First-principles data

Calculations on rhombohedral CuSiAsS (R3m) with r²SCAN yield a me* of 0.25 m₀.